First-principles data

formula, system, method, remark, lower limit of log_10[R_uptake(Ru(0001))/R_uptake(SiOCH)] at 250 °C, lower limit of log_10[R_uptake(Ru(0001))/R_uptake(SiOCH)] at 350 °C, "upper bound on log10 of the uptake-rate ratio, Ru(0001) to SiOCH, at 250 °C", "upper bound on log10 of the uptake-rate ratio, Ru(0001) to SiOCH, at 350 °C"
clean Ru(0001) vs. SiOCH modelled as methylated a-SiO2 with 2.8 Si-CH3/nm² and 1.4 OH/nm², "initial uptake of tricarbonyl(trimethylenemethane)ruthenium after the inhibitor bis(dimethylamino)dimethylsilane (100 Pa; a layer with a one-molecule gap in each cell wherever it stays, which leaves SiOCH with none), at 10 Pa precursor", transition-state theory on r²SCAN+rVV10 (no better than guessing on published processes), "this method missed its lab check on sticking probabilities; first steps on ideal surfaces, not a film's selectivity; one patch of a glass that a learned potential made; the limits are for a further step that takes 1 s or no time; the slab may have a lower form; this approach missed its lab check on selectivity; uptake on Ru(0001) may be too high; uptake on SiOCH may be too low", 9.7, 8.9, 11.1, 12.2